DFT results

fluorinated α-phase Al₂O₃(0001) with 10.2 F per square nanometre, reaction Al(OH)3* → Al vacancy + Al(OH)3(g) at a top Al atom (originally bonded to 3 F and 3 O), in a rebuilt form of the surface, 1.37 nm² cell; ωB97M-V//r2SCAN+rVV10 (remark: not checked against measurements; a state may be metastable; the surface has many rebuilt forms, and lower ones may exist); E_des(etch product): 6.27 eV
a single Ir adatom on Mg(0001); DFT (PBEsol) (remark: the same calculation in r2SCAN+rVV10 missed its lab check on metal adatoms; the adatom is metastable, as it's lower once it enters or rearranges the surface); adsorption energy relative to the free atom (negative = bound): -6.077 eV
nickel monoaluminide (No. 221), vacancy-assisted potassium migration, on Al's site, paired with a vacancy of Al, rich limits set by the pure elements or spontaneous vacancies, ignoring other compounds; RPBE on r2SCAN geometries (remark: the same calculation in r2SCAN missed its lab check; diffusion in real samples may be far faster); Ni-rich activation energy for diffusion via equilibrium vacancies: 2.11 eV; Al-rich activation energy for diffusion via equilibrium vacancies: 3.15 eV
HfN (Fm-3m), free-standing 0.8 nm diameter [110] nanowire, 14 atoms per repeat, as Hf7N7; PBEsol on rescaled r2SCAN geometries; max. site magnetic moment: 0.22 μB; lowest site magnetic moment (largest moment taken as positive): 0.00 μB; Σμ_i over all atoms in the 14-atom cell: 0.47 μB
Al vacancy near the pseudomorphic Al₀.₂₅Ga₀.₇₅N/GaN(0001) interface, 1.6 Å into the Al0.25Ga0.75N from interface 1, the Ga face, (0001), of GaN against Al0.25Ga0.75N, at a site bonded to 4 N, Fermi level at the VBM of GaN, against fcc Al; HISS (remark: one site in one model; a hybrid's energy for a metal is a doubtful reference; not checked against measurements); formation energy of the defect with charge q = 0: 10.06 eV; formation energy of the defect with charge q = -1: 11.77 eV; formation energy of the defect with charge q = -2: 14.00 eV; formation energy of the defect with charge q = -3: 16.60 eV
the reaction Ru(Me-amd)2(CO)2* → Ru(CH3NC(CH3)NCH2)(Me-amd)(CO)2* + H* on Ru(10-15) precovered with 5.9 CH3 per nm², 1.69 nm² cell, Me-amd: N,N'-dimethylacetamidinate; harmonic transition-state theory on optB88-vdW//rev-vdW-DF2 (remark: the same calculation in rev-vdW-DF2 missed its lab check on clean surfaces' barriers; the layer rearranges into a higher form than its reference, and a lower one may exist; the search may have missed a lower arrangement of the layer; may be too fast, as any rise to the separated fragments isn't counted); log10 of the forward rate constant in s⁻¹ at 200 °C: 4.2; log10 of the forward rate constant in s⁻¹ at 300 °C: 5.9; log10 of the forward rate constant in s⁻¹ at 400 °C: 7.1; log10 of the reactive sticking coefficient at 300 °C, neglecting site blocking by the layer: -3.4
bare Cu(110), ordered monolayer of the phosphonic acid C6H7O3P (R-PO(OH)2 → RPO3H* + ½ H2, R = phenyl); rev-vdW-DF2 (remark: not checked against measurements; a thicker slab binds a little more weakly; a small difference, which magnifies errors; at one density or more, a proton has passed between the heads, so the equation gives their average form); differential reaction energy per molecule from 3.72 to 4.46 molecules/nm² (negative = favorable): -1.4 eV
SiHI2 adsorbed on Ru/Si-terminated CsCl-type RuSi(110) precovered with 3.1 PF3 per nm², 0.97 nm² cell; optB88-vdW//rev-vdW-DF2 (remark: the same calculation in rev-vdW-DF2 missed its lab check on clean surfaces); ΔEf (vs. HI(g), SiH₄(g), H₂(g)): -2.92 eV; weakening of adsorption relative to the clean surface (positive if weaker): 0.52 eV
β-Si₃N₄(0001) terminated by 6.0 NH₂ and 6.0 NH per nm², dosed with 5.3 HCl per nm², one impact of a neutral 25 eV Ar atom, incident along the normal, aimed at a point 0.1 Å from the highest Si atom, on a line that passes 1.22 Å from H 4.1 Å above the top and 0.33 Å from H 3.1 Å above the top, slab at 0 K; DFT (r2SCAN) (remark: not checked against measurements; a longer run might end differently; an atom too slow to escape was removed all the same; one trajectory, not a mean); total-energy difference, final state (relaxed slab, departed species at rest) minus initial state (undisturbed slab, free projectile): 5.78 eV
amorphous In-Ga-Zn-O (In:Ga:Zn = 1:3:2), O atom (bonded to 2 Ga and 1 Zn; 3.62 Å from the defect) at interstitial H (charge +1; as a hydroxyl; nearest metals Ga at 2.3 Å, Zn at 2.4 Å, Zn at 2.5 Å, Zn at 2.7 Å and Ga at 2.9 Å); DFT (r2SCAN) (remark: such values missed their lab check; a learned potential made the glass; includes a lasting rearrangement of the glass); ¹⁷O quadrupolar coupling constant C_Q: 4.94 MHz; quadrupolar asymmetry: 0.37
gaseous n-C3F7OCF=CF2, name: perfluoro(propyl vinyl ether); ωB97M-V//ωB97X-D3(BJ); F 2p weight in the excess-electron MO of the relaxed anion: 11 %
Ba,W-codoped polar orthorhombic Hf₀.₅Zr₀.₅O₂ (Pca2₁) with 3.12% Ba and 3.12% W on the cation sites, stress-free, one quasi-random Hf15Zr15BaWO64 cell, uniform polarization reversal with oxygen crossing the cation planes, through Pbcm; r2SCAN+rVV10 (remark: this method missed its lab check; real films switch at far lower fields); forward-switching intrinsic Ec, from the steepest gradient of the energy–polarization path: 15.2 MV/cm; intrinsic switching field from the maximum slope of the energy path, backward: 17.2 MV/cm
intermediate in the gas-phase ligand-exchange reaction MoO₂Br₂ + TiCl₄ → MoO₂BrCl + TiBrCl₃, singlet, whose only reacting bonds are the old Mo-Br and the new Mo-Cl, off the path; ωB97X-D3(BJ); entropy relative to the separated reactants at 298 K and 1 bar: -169.8 J/(mol K); bond length d_Mo–Cl of the additional bond between the two reacting species: 3.23 angstrom; bond order (Mayer) of the additional Mo···Cl bonding interaction between the reactants: 0.15; bond length d_O–Ti of the additional bond between the two reacting species: 1.76 angstrom; bond order (Mayer) of the additional O···Ti bonding interaction between the reactants: 1.03; Hirshfeld group charge Q of the atoms originating from the first reactant: 0.01 e
a-InGaO (In:Ga = 1:1), H atom (neighbours Ga at 1.55 Å (which has 4 O), Ga at 1.73 Å (5 O); nearest O at 2.28 and 2.33 Å) at interstitial H (charge -1; as H on metal; nearest metals Ga at 1.5 Å, Ga at 1.7 Å, Ga at 2.9 Å, In at 3.0 Å and In at 3.3 Å); DFT (r2SCAN) (remark: such values missed their lab check, which had only other elements; a learned potential made the glass; usually not the lowest form at this charge); C_Q(²H): 0.106 MHz; quadrupolar asymmetry: 0.17
amorphous In-Ga-Zn-O (In:Ga:Zn = 3:1:1), In atom (bonded to 5 O at 2.01 to 2.27 Å), defect-free, quenched sample 7; HSE06 on r2SCAN geometries (remark: such values missed their lab check, which had only other elements; a learned potential made the glass); indium-115 quadrupolar coupling C_Q: -247 MHz
CH3 adsorbed on Si-terminated tetragonal MoSi2(112) precovered with 6.5 CH3 per nm², 1.24 nm² cell; rev-vdW-DF2 (remark: this method missed its lab check on clean surfaces; the surface itself rearranges; the layer rearranges into a higher form than its reference, and a lower one may exist; the layer has a lower arrangement that the search missed; may include a further rebuilding of the surface); chemisorption or physisorption energy (negative if bound): -1.41 eV; weakening of adsorption relative to the clean surface (positive if weaker): 1.43 eV
one Si guest atom on free-standing monolayer h-BN containing a four-atom pore (one N site and its three neighbours) with 6 rim O substituents, where it lands; HSE06-D3(BJ) on r2SCAN+rVV10 geometries; calculated E_gap(Γ) for a sheet supercell of 68 atoms: 3.20 eV
zircon-type hafnium silicate, nickel substituting for hafnium, net spin 2 μB at charge 0 and 3 μB at charge -1; hybrid DFT (HSE06); trap level Et − Ev (0/-): 1.06 eV; trap depth Ec − Et (0/-): 6.18 eV
free-standing (001) slab of polar orthorhombic (Pca21) Hf₀.₅Zr₀.₅O₂ with 6 cation layers, polar axis c, Hf and Zr in alternate planes, 1×2 cell, with 2 × (OH⁻ added on the positive face and H⁺ added on the negative face), doped with 1 Ca for Hf and 1 O vacancy per 53 Å² cell, dopants in the middle layers; PBEsol on r2SCAN+rVV10 geometries (remark: not checked against measurements; includes a rearrangement of a face); E_sol per Ca (rocksalt CaO → monoclinic HfO₂): -0.034 eV per Ca
NH₂-terminated GaN(0001) with NH₃ replacing NH₂ on one in four of the top Ga atoms, surface N atom (bonded to 3 H and Ga; donating 2 H bonds to N, donating an H bond to O; 0.1 Å below the adsorbate-free surface's top heavy atom) beside reacted hexafluoroacetylacetone (enol) (split into C5HF6O2 (with no bond to the surface) and H (on N)), coverage 0.95 per nm²; HSE06 ΔSCF on r2SCAN+rVV10 geometries (remark: its lab check passed, but had no case like this; the slab has an unscreened polarization field; the slab's own field lowers the top's lines by roughly 0.2 eV against the substrate's; other products may be lower); binding energy Eb of the nitrogen 1s level with respect to the vacuum level of the surface without adsorbates (calibrated to one measured line): 403.28 eV; ΔEB(N 1s) relative to the substrate line: 2.24 eV
reduced-density amorphous InGaZnO₄ (ρ = 4.75 g cm⁻³), O atom (bonded to 1 In, 1 Ga and 1 Zn; 3.92 Å from the defect) at interstitial H (charge +1; as a hydroxyl; nearest metals Ga at 2.4 Å, Zn at 2.6 Å, In at 2.7 Å, Ga at 3.2 Å and Zn at 3.3 Å); DFT (r2SCAN) (remark: such values missed their lab check; a learned potential made the glass; includes a lasting rearrangement of the glass); ¹⁷O quadrupolar coupling constant C_Q: 5.47 MHz; quadrupolar asymmetry: 0.64
RuTi (No. 221), oxygen trapped by the titanium vacancy, O next to 1 Ru and 4 Ti, one Ru atom moved from its own site to a site of Ti, including the vacancy's formation, O taken from O2 gas, removed Ti referred to the pure element; DFT (r2SCAN) (remark: not checked against measurements); energy of solution ΔE_sol (ZPE not included): 1.06 eV; ZPE-corrected solution energy: 1.10 eV
AlH₂I(ads) → AlH₂(ads) + I(ads) on Al/Cu-terminated η2-CuAl(001) in the b < c < a axis setting; harmonic transition-state theory on RPBE//rev-vdW-DF2; log10 of the forward rate constant in s⁻¹ at 200 °C: 9.0; log10 of the forward rate constant in s⁻¹ at 300 °C: 9.5; log10 of the forward rate constant in s⁻¹ at 400 °C: 9.9; log10(k_rev/s⁻¹) at 300 °C, per site at unit coverages: 9.9; log10 of the reactive uptake coefficient per gas-surface collision at T = 300 °C: 0.0
reaction RhCp(CO)2(g) + 29/6 O3(g) → Rh(s) + 7 CO2(g) + 5/2 H2O(g); rev-vdW-DF2 (remark: this method missed its lab check, putting depositions too far uphill); ZPE-uncorrected reaction energy (electronic energies only): -37.78 eV; ΔrG at 200 °C, pi = 1 bar for every gas: -39.69 eV; ΔrG at 300 °C, pi = 1 bar for every gas: -40.14 eV; ΔrG at 400 °C, pi = 1 bar for every gas: -40.58 eV